bare Ge(100), with buckled dimers (p(2×2)), surface Ge atom (bonded to 3 Ge, and to Mo of the adsorbate; 0.5 Å below the adsorbate-free surface's top heavy atom; one of 2 alike) beside reacted Mo(CO)6 (split into C5MoO5 (on Ge) and CO (on Ge)), coverage 0.78 per nm² by r2SCAN+rVV10 (remark: other products may be lower) → shortest Ge-Ge bond distance 2.42 angstrom, longest Ge-Ge bond distance 2.48 angstrom, Ge–Mo(ads) bond length 2.84 angstrom